Calculated properties

Q: What does DFT (PBEsol) give for ZrSnO4 (space group I4_1/a) (remark: doubtful: the cell and its end members may not have kept one structure)?
A: The mixing energy relative to ZrO2 and SnO2 in the P42/nmc structure is -15.72 meV/atom.